First-principles data

r2SCAN predicts that Ba2Pd4In3Sb in P-4m2, tetragonal has an energy of formation of -0.72 eV/atom.
r2SCAN predicts that Fe3Ni12Zn in P4/mmm has an energy of formation of -0.13 eV/atom.